First-principles data

Crystal  System  Functional  Remark  Result
silicon-doped AlSb (F-43m) with a dopant concentration of 2.7×10²⁰ atoms/cm³ (1.56% of the antimony replaced)  neutral dopants in a periodic supercell, lattice constants fixed at the undoped r2SCAN+rVV10 values, without SOC  r²SCAN  not checked against measurements  energy of the conduction valley at L relative to the band edge (undoped host) 0.229 eV; change on doping in the energy of the conduction valley at L relative to the band edge -0.001 eV; energy of the conduction valley at Γ relative to the band edge (undoped host) 0.626 eV; change on doping in the energy of the conduction valley at Γ relative to the band edge -0.002 eV
GaP (F-43m) with 6.25% of the P atoms replaced by O (1.5×10²¹ cm⁻³)  neutral dopants arranged periodically, fixed undoped r2SCAN cell, without spin-orbit interaction  r²SCAN  not checked against measurements  energy of the conduction valley at L relative to the band edge (undoped host) 0.186 eV; energy of the conduction valley at Γ relative to the band edge (undoped host) 0.485 eV